DFT results

cubic intermetallic MnCo7 in Fm-3m | TM | ΔE_f: 0.02 eV atom⁻¹
hexagonal ordered Ba2.5Sr0.5BPO3 in P-6m2 | MACE-MPA-0 (machine-learned potential) | ΔE_f: -2.36 eV atom⁻¹
orthorhombic potassium platinum sulfide (K2PtS2) in Immm | MACE-MPA-0+D3(BJ) (machine-learned potential) | ΔE_f: -1.04 eV atom⁻¹
monoclinic ordered Ga1.5Al0.5NP in Cm | AM05 (remark: doubtful: it includes the strain energy of another functional's geometry) | ΔE_f: -0.36 eV atom⁻¹
trigonal titanium tantalum vanadium nitride (TiTa2V3N6) in P3m1 | r²SCAN | ΔE_f: -1.33 eV atom⁻¹
tetragonal intermetallic Ti2MoPd in P4/mmm | PBEsol | ΔE_f: -0.44 eV atom⁻¹
tetragonal intermetallic ScPtAu in I4mm | TM | ΔE_f: -0.83 eV atom⁻¹
rhombohedral intermetallic BaRhCu2 in R-3m | HSE06 | ΔE_f: -0.13 eV atom⁻¹